DFT results

LDA run on Au4AgIn (#12) finished: cell volume per atom = 17.2 Å3/atom